First-principles data

Compound & Space group & Case & Method & Remark & net spin magnetization integrated over the cell [μ_B] & Largest single-site spin moment (m$_{max}$) [μ_B] \\
\hline
cubic Hf3N4 & I-43d & Li substituting for Hf, 1 in 12 & DFT-PBEsol & doubtful & 0.144 & 0.010 \\
monoclinic VTaO$_{4}$ & C2/m & neutral tantalum on the vanadium site, supercell size: 36 atoms & DFT-r2SCAN & - & 12 & 1.887 \\
rhombohedral Li$_{4}$CdP$_{2}$ & R$\bar{3}$m & neutral lithium vacancy defect (6-fold site), supercell size: 28 atoms & WC & doubtful & 0.257 & 0.025 \\
orthorhombic Ca$_{2}$Ga$_{2}$O$_{5}$ & Ima2 & substitutional cobalt on the gallium site (4-fold site), 25% Co substitution & DFT-PBEsol & - & 4 & 2.645 \\